First-principles data

vdW-DF-C09 run on VSb2Se4 [P-1], vanadium-site tungsten (site 1 of 2), 1 in 4 (remark: doubtful: the run may have ended in a false, metastable or unconverged electronic or spin state) finished: density of electronic states g(E) within roughly 0.4 eV on either side of the Fermi level = 0.610 states/eV per atom, spin polarization around the Fermi energy = 44.10 %, total spin magnetic moment of the cell = 8.528 μB
r2SCAN meta-GGA run on BaCoSi2 [Pmmn] finished: theoretical band-gap energy = 0.00 eV
r2SCAN meta-GGA run on SrIn2Bi(1 0 0) slab [Pmmn], 9.7 Å film finished: density of electronic states g(E) within roughly 0.2 eV on either side of the Fermi level = 0.316 states/eV per atom
HSE06 hybrid DFT run on Ga7AlP2As6 [R3m], gallium-site indium (site 4 of 7), 1 in 21 (remark: doubtful: it includes the strain energy of another functional's geometry) finished: substitution energy E_sub = 0.26 eV
MACE-MPA-0 (machine-learned potential) run on Mg2ZrPt9 [P4/mmm], neutral Mg-on-Pt antisite (site 1 of 4), 24-atom cell, from the pure elements finished: formation energy E_f = 0.56 eV
DFT (PBEsol) run on Pd6NiAg2Sn3 [C2/m] finished: mean Ni–neighbor distance (12 nearest neighbors) = 2.784 Å, mean Ag–neighbor distance (12 nearest neighbors) = 2.835 Å
rev-vdW-DF2 run on As3PSe6 [Cm] (remark: doubtful: the cell and its end members may not have kept one structure) finished: mixing energy relative to P2Se3 and As2Se3 in the C2/m structure = 5.244 meV atom⁻¹
DFT (PBEsol) run on Ru3Rh2CoAl6 [C2/m], ruthenium-site silver (site 1 of 2), 1 in 6 finished: substitution energy E_sub = 0.90 eV
r2SCAN+SOC run on ScHfGe4 [Amm2] (remark: doubtful: it includes the strain energy of another functional's geometry) finished: E_form = -0.55 eV/atom
TM run on AcZn2PN4 [I-42m], C substituting for N, 1 in 16 finished: total spin magnetic moment of the cell = 1 μB, highest spin moment of any atom = 0.309 μB
BLYP run on zircon-type LuVO4, vanadium-site sodium, 1 in 6 finished: total spin magnetic moment of the cell = 4 μB, highest spin moment of any atom = 0.780 μB
HSE06 hybrid DFT run on NbAu(1 0 0) slab [Cmme], 5.4 Å film (remark: doubtful: it includes the strain energy of another functional's geometry) finished: E_surf = 1.79 J m-2
r2SCAN meta-GGA run on ordered SrSi0.25Ge0.75 [Pmm2], germanium-site arsenic (site 3 of 3), 1 in 12 finished: density of electronic states g(E) within roughly 0.4 eV on either side of the Fermi level = 0.393 states/eV per atom
r2SCAN meta-GGA run on Y2NiGe3 [P6/mmm] finished: average volume per atom = 19.6 Å³ per atom
PET-OMat-S (machine-learned potential) run on CrRu3(1 0 0) slab [Imm2], 4.0 Å film finished: E_surf = 2.87 J m-2
r2SCAN meta-GGA run on chalcopyrite-type ZnSnP2, tin-site hafnium, 1 in 8 finished: lattice parameter along the a axis = 5.651 Å, c-axis lattice parameter = 11.32 Å, avg. dopant–NN distance (4 neighbors) = 2.501 Å, atomic volume change ΔΩ/Ω0 = 0.092 %
r2SCAN meta-GGA run on ScTi4Ir5(1 1 0) slab [P4/mmm], 6.2 Å film finished: density of electronic states g(E) within roughly 0.2 eV on either side of the Fermi level = 0.644 states/eV per atom
r2SCAN meta-GGA run on Zr2Pt2GaBi(1 1 0) slab [I-42d], 4.5 Å film finished: E_surf = 1.57 J m-2
r2SCAN+SOC run on Y3Ag2In(1 1 0) slab [P4/mmm], 5.1 Å film finished: theoretical band-gap energy = 0.00 eV
DFT (PBEsol) run on MgRh2Zn2 [P4/mbm], (100) surface, 3.4 Å film finished: E_vac − EF = 4.34 eV
HSE06 hybrid DFT run on Cs2Rb2Na8AsP3 [Fmm2] finished: average volume per atom = 31.5 Å³ per atom
HSE06 hybrid DFT run on Ti3TaIn2 [P4/mmm], Hf substituting for Ta, 1 in 4 finished: substitution energy E_sub = 0.62 eV
r2SCAN+rVV10 run on ThSi2-type YSi2 [I41/amd], Ce substituting for Y, 1 in 10 finished: density of electronic states g(E) within roughly 0.4 eV on either side of the Fermi level = 0.555 states/eV per atom
DFT (PBEsol) run on Ba7Sr4Ca [P-3m1], strontium-site yttrium (site 1 of 2), 1 in 16 (remark: doubtful) finished: substitution energy E_sub = 0.82 eV